DFT results

hybrid DFT (HSE06) run on Ba4CuZn (P4/mmm), (110) facet, film thickness 11.3 Å finished: work function φ = 2.4 eV
DFT (PBEsol) run on fluorite-type PtSn2 (Fm-3m), (110) surface, 11.4 Å film finished: work function φ = 4.5 eV
DFT (PBEsol) run on WCo2Ni (I-4m2), (100) facet, film thickness 7.1 Å finished: work function φ = 4.8 eV
PBEsol+SOC run on neptunium dodecaboride (NpB12) (Fm-3m), (001) facet, film thickness 11.1 Å (remark: doubtful) finished: work function φ = 5.1 eV
r2SCAN+D3(BJ)-ATM+SOC run on CaPtAl (Pnma), (100) facet, film thickness 10.6 Å finished: work function φ = 4.1 eV
mBEEF run on TaPd (P4/mmm), (110) facet, film thickness 11.8 Å finished: work function φ = 4.3 eV
r2SCAN+SOC run on Nb5Ru3 (P4/mmm), (110) surface, 4.5 Å film finished: work function φ = 4.3 eV
hybrid DFT (HSE06) run on ScAu5 (P-62m), (10-10) facet, film thickness 17.3 Å finished: work function φ = 4.5 eV
DFT (PBEsol) run on TaMoNiAl (F-43m), (110) facet, film thickness 8.7 Å finished: work function φ = 4.5 eV
DFT (PBEsol) run on Ba4In2O (I4_1/amd), (001) facet, film thickness 15.2 Å finished: work function φ = 2.6 eV
HSEsol run on Fe3Pd5 (P4/mmm), (110) facet, film thickness 9.6 Å finished: work function φ = 4.6 eV
hybrid DFT (HSE06) run on RhGaSe3, point defect Zn_Ga in a sheet, sublattice concentration 1/4 (remark: doubtful) finished: work function φ = 6.0 eV
hybrid DFT (HSE06) run on Zr2VS4Te2, point defect Bi_Te (next to 2 V and 1 Zr) in a sheet, sublattice concentration 1/6 (remark: doubtful: the k-mesh, or the interpolation on it, may be too coarse) finished: work function φ = 5.9 eV
DFT (r2SCAN) run on Pd6Sn2Si, (10-10) film, about 12 Å thick (on the ordered crystal's own axes), with Ni for the outermost Pd finished: work function φ = 4.6 eV
HISS run on Y2Hf2Ir3 (R-3m), (10-11) facet, film thickness 7.8 Å finished: work function φ = 3.0 eV
MVS run on YbPb (P4/mmm), (110) facet, film thickness 7.5 Å (remark: doubtful) finished: work function φ = 3.7 eV
DFT (LDA) run on MoCr (Pm-3m), (110) facet, film thickness 8.4 Å finished: work function φ = 5.0 eV
r2SCAN+rVV10 run on CoAuSn4 (P4/mmm), (101) facet, film thickness 3.7 Å finished: work function φ = 4.4 eV
vdW-DF2 run on Y3FeAg (P2_1/m), (010) facet, film thickness 3.8 Å finished: work function φ = 2.3 eV
DFT (PBEsol) run on Zr8Cu (I4/mmm), (100) facet, film thickness 9.5 Å finished: work function φ = 3.5 eV
hybrid DFT (HSE06) run on Zr3Ir2RhGa3 (P-62m), (10-10) surface, 18.6 Å film finished: work function φ = 4.1 eV
DFT (LDA) run on W3MoC4, (100) film, about 7 Å thick ({11-20} on the underlying hexagonal axes) finished: work function φ = 4.5 eV
optPBE-vdW run on ScTiCo2 (Fm-3m), (110) facet, film thickness 4.3 Å finished: work function φ = 3.8 eV
DFT (PBEsol) run on Zr2NiAsP (P6_3/mmc), (11-20) facet, film thickness 5.7 Å finished: work function φ = 4.2 eV